(101) surface of α-cristobalite SiO2 with a single-silanol density of 4.9 nm⁻², Zr atom (bonded to 4 O, and to O of the surface) of intact adsorbed Zr(OEt)4, coverage = 0.61/nm2 by r2SCAN ΔSCF on r2SCAN+rVV10 geometries (remark: its lab check passed, but had no case like this; its calibration, in a metal, may not carry over; less sure for a transition metal in a compound) -> Zr 3d5/2 core-level binding energy (CLBE, from the surface's pre-adsorption vacuum level, aligned to one measured peak) 186.98 eV